isolated Ta atom on TiN(111) capped with a complete layer of O on the lattice sites of the next N layer
functional: r²SCAN+rVV10
remark: an idealized termination
distance to the nearest O atom (at the easiest hop's saddle): 1.86 Å
height above the clean surface's outermost atom (at the easiest hop's saddle): 1.04 Å
Bader charge (at the easiest hop's saddle): 2.02 e
magnitude of its Hirshfeld spin moment (at the easiest hop's saddle): 0.00 μB

single Cu adatom on clean RuO₂(110)
functional: rev-vdW-DF2
distance to the nearest O atom (at the easiest hop's saddle): 1.98 Å
height above the clean surface's outermost atom (at the easiest hop's saddle): 0.84 Å
Bader charge (at the easiest hop's saddle): 0.70 e
magnitude of its Hirshfeld spin moment (at the easiest hop's saddle): 0.01 μB

isolated copper adatom on the clean (0001) face of alpha-phase Al₂O₃
functional: r²SCAN+rVV10
distance to the nearest O atom (at the easiest hop's saddle): 2.13 Å
height above the clean surface's outermost atom (at the easiest hop's saddle): 1.64 Å
Bader charge (at the easiest hop's saddle): 0.02 e
magnitude of its Hirshfeld spin moment (at the easiest hop's saddle): 0.61 μB